First-principles data

La$_{2}$Pt$_{3}$ZnSn$_{4}$ (P$\bar{4}$m2) by OFR2 (remark: doubtful: it includes the strain energy of another functional's geometry) → E$_{f}$ -0.9 eV per atom
TiMnSe$_{8}$ (P422) by GGA-PBEsol → E$_{f}$ -0.4 eV per atom
ordered AgAl$_{0.25}$Ga$_{0.75}$Se$_{2}$ (C2) by SCAN (remark: doubtful: it includes the strain energy of another functional's geometry) → E$_{f}$ -0.5 eV per atom
SrCaMgAl7 (P-4m2) by GGA-PBEsol → E$_{f}$ -0.2 eV per atom
Zr2Sn2PtSe10 (P3m1) by HSE06 hybrid DFT (remark: doubtful: it includes the strain energy of another functional's geometry) → E$_{f}$ -0.9 eV per atom
ordered Cs$_{0.5}$Na$_{0.5}$O$_{4}$Br$_{0.5}$Cl$_{0.5}$ (R3m) by MACE-MPA-0+D3(BJ) (machine-learned potential) → E$_{f}$ -0.8 eV per atom
La$_{2}$Rh$_{4}$FeAs$_{3}$ (P$\bar{4}$m2) by PET-OMat-S (machine-learned potential) → E$_{f}$ -0.8 eV per atom
Zr$_{10}$NbW (P$\bar{1}$) by PET-OMat-S (machine-learned potential) → E$_{f}$ 0.1 eV per atom
Pt$_{2}$Ag (Cmcm) by GGA-PBEsol (remark: doubtful: it relaxed to a cell whose proportions differ from the given one's by over 8%) → E$_{f}$ 0.0 eV per atom
HfLi$_{4}$Zn (F$\bar{4}$3m) by r2SCAN meta-GGA → E$_{f}$ 0.3 eV per atom
TaNb$_{6}$MoC$_{4}$ (P3m1) by PET-OMAD-S (machine-learned potential) → E$_{f}$ -0.5 eV per atom
NpNi$_{2}$Sn$_{2}$ (I4/mmm) by GGA-PBEsol → E$_{f}$ 0.0 eV per atom
LiNa$_{2}$F$_{6}$ (P321) by SevenNet-0 (machine-learned potential) → E$_{f}$ -1.7 eV per atom
LaPd$_{2}$GeSb (P4/nmm) by WC → E$_{f}$ -0.9 eV per atom
TaSbO5 (Pmc21) by GGA-PBEsol → E$_{f}$ -2.1 eV per atom
ordered Zr$_{1.5}$Ti$_{0.5}$CSn (P3m1) by r²SCAN+SOC (remark: doubtful: it includes the strain energy of another functional's geometry) → E$_{f}$ -0.9 eV per atom
BaMoAsO$_{6}$ (P$\bar{3}$1m) by r2SCAN meta-GGA → E$_{f}$ -2.2 eV per atom
ordered Sc$_{2}$Si$_{0.5}$Ge$_{0.5}$S (P2/m) by AM05 → E$_{f}$ -1.4 eV per atom
PdAuIn$_{2}$ (P$\bar{3}$m1) by RPA@r²SCAN → E$_{f}$ -0.4 eV per atom
Sr$_{4}$Mg$_{5}$La (P4/mmm) by GGA-PBEsol → E$_{f}$ -0.1 eV per atom
SrNiGa6 (P4/mmm) by optB88-vdW → E$_{f}$ -0.4 eV per atom
RuCoNi$_{2}$Si$_{8}$ (R$\bar{3}$m) by vdW-DF2 (remark: doubtful: it includes the strain energy of another functional's geometry) → E$_{f}$ 0.0 eV per atom
Mg$_{2}$TiNbIr$_{2}$Zn$_{2}$ (P$\bar{4}$m2) by r²SCAN+SOC → E$_{f}$ -0.4 eV per atom
BaRh2Sn (P63/mmc) by r2SCAN meta-GGA → E$_{f}$ -0.5 eV per atom